When gaseous ScCl3(SMe2) (name: trichloro(dimethyl sulfide)scandium) is calculated with ωB97M-V without VV10//ωB97X-D3(BJ), the μ is 5.36 D.
We ran ωB97M-V without VV10//ωB97X-D3(BJ) on gaseous SiMe3(NHSiMe3) (name: hexamethyldisilazane (HMDS)) and found that its μ is 0.48 D.
We ran scalar-relativistic r2SCAN on a neutral Cl atom interacting with a neutral Xe atom in vacuum (for the lowest state found, signed by the polarity of the xenon end) and found that its electric dipole moment at an internuclear distance of 0.25 Å is 2.83 D, its electric dipole moment at an internuclear distance of 0.3 Å is 1.34 D, its electric dipole moment at an internuclear distance of 0.35 Å is 1.79 D, its electric dipole moment at an internuclear distance of 0.4 Å is -4.25 D, its electric dipole moment at an internuclear distance of 0.45 Å is -4.31 D and its electric dipole moment at an internuclear distance of 0.5 Å is -3.70 D.
When gaseous W(CF3)Cl5 (name: pentachloro(trifluoromethyl)tungsten) is calculated with ωB97M-V without VV10//ωB97X-D3(BJ), the μ is 1.49 D.
We ran PBE0-D3(BJ) on gaseous MoHBr3 and found that its electric dipole moment is 0.47 D, its orbital energy of the HOMO is -7.13 eV, its calculated E_LUMO − E_HOMO is 3.60 eV, its vibrational zero-point energy is 23.7 kJ mol⁻¹, its standard molar entropy at 298 K is 382 J/(mol K) and its harmonic wavenumber of the most intense infrared absorption is 330 cm⁻¹.
When gaseous IrH(CH2CHCH2)(NH2)(CO)2 is calculated with ωB97X-D3(BJ) (remark: a species has a lower, rearranged form), the dipole moment μ is 1.64 D.
We ran PBE0-D3(BJ) on gaseous GaCl3(PMe3) and found that its electric dipole moment is 8.36 D, its orbital energy of the HOMO is -7.99 eV, its calculated E_LUMO − E_HOMO is 7.28 eV, its vibrational zero-point energy is 311.0 kJ mol⁻¹, its standard molar entropy at 298 K is 484 J/(mol K) and its harmonic wavenumber of the most intense infrared absorption is 404 cm⁻¹.
We ran ωB97M-V without VV10//ωB97X-D3(BJ) on gaseous SeCl(NH2) (name: amidochloroselenium) and found that its μ is 1.97 D.
When gaseous Sn(vinyl)4 (name: tetravinyltin) is calculated with ωB97M-V without VV10//ωB97X-D3(BJ), the μ is 0.07 D.
We ran scalar-relativistic r2SCAN on a neutral Mo atom interacting with a neutral Hf atom in vacuum (for the lowest state found, signed by the polarity of the hafnium end) and found that its electric dipole moment at an internuclear distance of 0.8 Å is 0.10 D, its electric dipole moment at an internuclear distance of 0.9 Å is -0.37 D, its electric dipole moment at an internuclear distance of 1 Å is -0.63 D, its electric dipole moment at an internuclear distance of 1.1 Å is -0.60 D, its electric dipole moment at an internuclear distance of 1.2 Å is -0.38 D and its electric dipole moment at an internuclear distance of 1.3 Å is -0.04 D.
When gaseous Si(NCO)(NMe2)3 is calculated with PBE0-D3(BJ), the electric dipole moment is 3.10 D, the orbital energy of the HOMO is -6.34 eV, the calculated E_LUMO − E_HOMO is 5.99 eV, the vibrational zero-point energy is 691.7 kJ mol⁻¹, the standard molar entropy at 298 K is 563 J/(mol K) and the harmonic wavenumber of the most intense infrared absorption is 2394 cm⁻¹.
We ran scalar-relativistic r2SCAN on a neutral Kr atom interacting with a neutral Hg atom in vacuum (for the lowest state found, signed by the polarity of the mercury end) and found that its electric dipole moment at an internuclear distance of 2.4 Å is -2.27 D, its electric dipole moment at an internuclear distance of 2.6 Å is -1.69 D, its electric dipole moment at an internuclear distance of 2.8 Å is -1.21 D, its electric dipole moment at an internuclear distance of 3 Å is -0.84 D, its electric dipole moment at an internuclear distance of 3.25 Å is -0.52 D and its electric dipole moment at an internuclear distance of 3.5 Å is -0.30 D.
When gaseous Zn(C2H5)2 is calculated with ωB97X-D3(BJ), the dipole moment μ is 0.13 D.
When an isolated pair of neutral Cl and Au atoms (lowest electronic state found, positive if the Au end is positive) is calculated with scalar-relativistic r2SCAN, the electric dipole moment at an internuclear distance of 1.3 Å is 1.91 D, the electric dipole moment at an internuclear distance of 1.4 Å is 1.98 D, the electric dipole moment at an internuclear distance of 1.5 Å is 2.06 D, the electric dipole moment at an internuclear distance of 1.6 Å is 2.16 D, the electric dipole moment at an internuclear distance of 1.8 Å is 2.44 D and the electric dipole moment at an internuclear distance of 2 Å is 2.84 D.
We ran ωB97M-V without VV10//ωB97X-D3(BJ) on gaseous CoO(OH)2 (name: dihydroxooxocobalt) and found that its μ is 0.33 D.
When gaseous Ru(dmp)3 (dmp: 3-dimethylaminopropyl) is calculated with PBE0-D3(BJ), the electric dipole moment is 5.03 D, the orbital energy of the HOMO is -4.29 eV, the calculated E_LUMO − E_HOMO is 3.50 eV, the vibrational zero-point energy is 1329.6 kJ mol⁻¹, the standard molar entropy at 298 K is 647 J/(mol K) and the harmonic wavenumber of the most intense infrared absorption is 2987 cm⁻¹.